First-principles data

HSE gives Y-site Ge adjacent to Y-site Ge (Ge(Y)–Ge(Y)) in bixbyite yttrium oxide (ground-state configuration in each charge state) (remark: not checked against measurements) a Fermi level above E_V at which the stable charge state changes between 0 and -2, for a hydrostatic volume change of -1.5% of 4.266 eV, a Fermi level above E_V at which the stable charge state changes between 0 and -2, for a hydrostatic volume change of +1.5% of 4.058 eV, a charge transition level ε(0/-2) relative to the VBM at -2% biaxial strain in the (001) plane, most favorable defect orientation of 4.271 eV, a (0/-2) charge transition level above the VBM at -1% strain under uniaxial stress along [110], most favorable defect orientation of 4.170 eV and a (0/-2) charge transition level above the VBM at +1% strain under uniaxial stress along [110], most favorable defect orientation of 4.113 eV.